Calculations on triclinic Ga₅RuO₄ (P1̄) with r2SCAN yield a mass per unit volume of 6.89 g/cc, an energy relative to the most stable decomposition products of 112 meV/atom and a cohesive energy (E_coh) of 4.61 eV atom⁻¹.
Calculations on monoclinic Na₁₃Sn₄TcO₁₈ (C2) (start: HSE06) with GW (G0W0 from HSE06) yield a computed band-gap energy of 2.67 eV.
Calculations on MgZrFe2Co2 (Imm2) with r2SCAN yield a shear elastic modulus of 71 GPa and a Young's modulus of 180 GPa.
With r2SCAN, we obtain for orthorhombic Co₁₃Pt₃ (Pmm2) a maximum magnetic moment on an individual atom of 2.03 Bohr magnetons, a magnetization of 1.57 T, an absolute DOS spin polarization at EF of 61 % and an energy of the lowest non-ferromagnetic order relative to the ferromagnetic state of 37 meV per magnetic atom.
Calculations on hexagonal RhZn₃As₃ (P6₃/mmc) with r2SCAN+rVV10 yield a heat of formation of -0.05 eV atom⁻¹.
With r2SCAN+rVV10, we obtain for BaGe2NbN5 (P212121) an average volume per atom of 15.3 Å^3/atom.
With r2SCAN, we obtain for hexagonal dimolybdenum nitride (P6₃/mmc) (no spin) a mass per unit volume of 9.48 g/cc, a cohesive energy (E_coh) of 5.69 eV atom⁻¹ and a density of states at the Fermi energy of 0.804 per eV per atom. When Mo2N (fcc, Fm-3m) is measured, the density is 9.46 g/cm³.
With r2SCAN+rVV10, we obtain for orthorhombic Mo₃PN₄ (Pnma) a heat of formation of -0.66 eV atom⁻¹.
With r2SCAN, we obtain for orthorhombic MnCo₄Al₃ (Pmmm) (remark: the magnetic order is undecided) a maximum magnetic moment on an individual atom of 3.23 Bohr magnetons, a magnetization of 0.59 T, an absolute DOS spin polarization at EF of 41 % and an energy of the lowest non-ferromagnetic order relative to the ferromagnetic state of 2 meV per magnetic atom.
With r2SCAN+rVV10, we obtain for orthorhombic MnCH₃PO₃·H₂O (Pnma) a stabilization energy of the most stable spin configuration found, collinear or not, relative to the trial's own configuration of 0.0 meV per magnetic atom, a frozen-geometry noncollinear (NCL) energy gain of 0.0 meV per magnetic atom, an energy gain of noncollinear order over the lowest collinear state of 0.0 meV per magnetic atom, an energy gain of noncoplanar order over the lowest coplanar or collinear state of 0.0 meV per magnetic atom, a stabilization energy of the lowest collinear or noncollinear state relative to the ferromagnet of 14 meV per magnetic atom and a magnetization allowing for noncollinear spins of 0.00 T.
With r2SCAN, we obtain for rhombohedral InTaF₃ (R3̄) a mass per unit volume of 6.77 g/cc, an energy relative to the most stable decomposition products of 109 meV/atom, a cohesive energy (E_coh) of 5.00 eV atom⁻¹ and a density of states at the Fermi energy of 0.02 per eV per atom.
Calculations on trigonal Sc₂TiAl (P3m1) with r2SCAN (remark: the magnetic order is undecided) yield a net spin moment of 0.15 μB per atom.
Calculations on orthorhombic Ir₂VO₇ (Pna2₁) with r2SCAN+rVV10 yield a net spin moment of 0.00 μB per atom.
Calculations on monoclinic La₃B₂ (P2₁/m) with r2SCAN yield a net spin moment of 0.00 μB per atom.
With r2SCAN, we obtain for the (010) CrB-type YCo surface a work function of 3.08 eV.
Calculations on MnRhP (Pnma) with r2SCAN yield a heat of formation of -0.75 eV atom⁻¹.